Computed values

Crystal	Symmetry	Theory	Inverse screening length [Å⁻¹]
Li3AgCl4	P-43m	a fit to the RPA's screening (on r2SCAN's bands)	1.25